Simulation summary

the gas-phase dissociative ionization e⁻ + Ru(NMe2) → Ru + NMe2⁺ + 2 e⁻ was studied in r2SCAN-D4//ωB97X-D3(BJ) (remark: not checked against measurements; an atom's spin-orbit lowering may be too small; a ground state's spin is unsure; the ion is taken intact, though it has a lower isomer), where its thermochemical threshold Eth(0 K) equals 10.91 eV.
Within DFT-r2SCAN, antipolar o-Hf₀.₅Zr₀.₅O₂ (Pbca) containing 6.25% Y and 6.25% Ga on a cation basis plus compensating V_O on 3.12% of the O sublattice (unstressed, disorder represented by a single Hf₁₄Zr₁₄Y₂Ga₂O₆₂ quasirandom cell) (remark: not checked against measurements) is found to have a relative energy with respect to the ferroelectric Pca2_1 phase of 5.3 meV per formula unit.
Si₃H₈(ads) → SiH₃SiHSiH₃(ads) + H(ads) on NiSi(010) (Ni/Si termination, b < a < c) was studied in rev-vdW-DF2 (remark: this method missed its lab check; further bonds break past the saddle), where its apparent activation barrier, referenced to the gas-phase reactant equals -1.49 eV.
Within PBE0-D3(BJ)//ωB97X-D3(BJ), gaseous MgCp2 (name: bis(cyclopentadienyl)magnesium) (remark: not checked against measurements; the ion is at best metastable) is found to have an EA_adiab of -0.26 eV and a negative-ion vertical detachment energy of 1.16 eV.
A Hᵢ-V_Al pair in α-aluminium oxide (charge 0, spin 1, about C1 symmetry, nucleus: O with 3 Al at 1.87 to 1.99 Å, with the most spin) was studied in PBEsol on HSE06 geometries (remark: the ground state is unsure), where its isotropic hyperfine parameter a for ¹⁷O equals -13.3 MHz, its A_dip(¹⁷O) (A∥ = A_iso + 2A_dip) equals -45.4 MHz, its ¹⁷O quadrupolar coupling constant CQ equals -8.40 MHz and its spin density integrated over the atom's Voronoi cell equals 0.591 electrons.
Within r2SCAN+rVV10, layered hexagonal (held flat) AlN with Ca on 25% of the cation sites and Ta on 12.5% of the cation sites (stress-free, one quasi-random Al30Ca12Ta6N48 cell) is found to have a Q_Bader(Al), mean of 2.49 e, a Q_Bader(Ta), mean of 2.52 e, a Q_Bader(Ca), mean of 1.40 e and a Q_Bader(N), mean of -2.22 e.
Within B2GP-PLYP-D3(BJ)//ωB97X-D3(BJ), electron-attachment-induced OH loss from gas-phase GeF₃(OH) giving GeF₃⁻ (remark: not checked against measurements) is found to have a thermochemical threshold Eth(0 K) of 0.69 eV.
A Si atom (bonded to O and 3 C) of intact adsorbed SiMe3(OMe) on bare (111)-oriented copper surface (adsorbate coverage of 1.14 per nm²) was studied in r2SCAN+rVV10, where its Si–O bond length equals 1.69 angstrom, its Si-C bond length (min) equals 1.86 angstrom, its Si-C bond length (max) equals 1.87 angstrom and its height along the surface normal, measured from the adsorbate-free slab's topmost heavy atom equals 3.6 angstrom.
Within r2SCAN+rVV10, one Mg atom on free-standing pristine monolayer 1T-TiS2 (at the transition state for passing through) (remark: the spin state depends on the k-mesh) is found to have a Hirshfeld spin population of Mg, N↑ − N↓ of 0.01 Bohr magnetons and a total magnetization of 1.95 Bohr magnetons.
Within binary-encounter-Bethe (BEB) theory on Hartree-Fock orbitals with an ωB97M-V threshold, gaseous BiCl2 (name: bismuth dichloride) (remark: not checked against measurements) is found to have a Maxwellian-averaged ionization rate coefficient at an electron temperature of 2 eV of 4e-16 m³/s, a Maxwellian-averaged ionization rate coefficient at an electron temperature of 3 eV of 3e-15 m³/s, a Maxwellian-averaged ionization rate coefficient at an electron temperature of 5 eV of 1.8e-14 m³/s and a Maxwellian-averaged ionization rate coefficient at an electron temperature of 10 eV of 8.6e-14 m³/s.
Alᵢ in tantalum mononitride (TaN) (space group P6̄m2, #187) was studied in optB86b-vdW on r2SCAN geometries (remark: not checked against measurements), where its Al defect formation energy (reference: elemental bulk Al) equals 9.29 eV.
Ta_Ti in tetragonal lead titanium oxide was studied in DD-RSH-CAM (remark: this method missed its lab check on levels), where its ZPL (h⁺ capture at q = 0) equals 2.79 eV, its reorganisation energy λ for hole capture by a centre of charge 0 equals 0.93 eV, its mean phonon energy Eph for capture of a hole by the 0 charge state equals 79 meV, its lower bound to the Huang-Rhys S factor for hole capture at a centre in charge state 0 equals 11.8, its classical hole capture barrier from the configuration coordinate diagram (initial charge 0) equals 0.93 eV and its peak emission energy Eem for hole capture at charge 0 (if radiative) equals 1.86 eV.
lone cobalt atom on a free-standing one-layer 1T-SnS₂ membrane with one missing S atom in the top face was studied in rev-vdW-DF2 on r2SCAN+rVV10 geometries (remark: not checked against measurements), where its penetration barrier through the sheet from the most stable site equals 2.50 eV.
Within scalar-relativistic r2SCAN, a two-atom system of uncharged Rh and Sb in free space (lowest-energy electronic solution found) is found to have a relative energy E_rel of the second-lowest vs. the lowest electronic configuration found at 1 Å of 0.44 eV, a relative energy E_rel of the second-lowest vs. the lowest electronic configuration found at 1.1 Å of 0.05 eV, a relative energy E_rel of the second-lowest vs. the lowest electronic configuration found at 1.2 Å of 0.99 eV, a relative energy E_rel of the second-lowest vs. the lowest electronic configuration found at 1.3 Å of 0.36 eV, a relative energy E_rel of the second-lowest vs. the lowest electronic configuration found at 1.4 Å of 0.32 eV and a relative energy E_rel of the second-lowest vs. the lowest electronic configuration found at 1.5 Å of 0.10 eV.
Within DD-PBE0 on HSE06 geometries, V_Hf in ordered Hf₀.₅Zr₀.₅O₂ (space group Pc, #7) (polar orthorhombic phase, Hf and Zr in alternate (001) planes, charge -3, spin 1/2, about C1 symmetry, nucleus: Zr with 7 O at 2.00 to 2.31 Å, 2.14 Å from the atom with the most spin) (remark: this charge is never the stable one) is found to have a quadrupolar coupling constant of ⁹¹Zr of 22.7 MHz and a spin density integrated over the atom's Voronoi cell of -0.010 electrons.
Within r2SCAN+rVV10, a lone yttrium (Y) atom on free-standing monolayer hexagonal BN with a single B vacancy whose 3 surrounding atoms are O-substituted (TS for passing through the sheet) is found to have a shortest Y-B distance of 2.36 angstrom and an energy cost of deforming the sheet of 8.02 eV.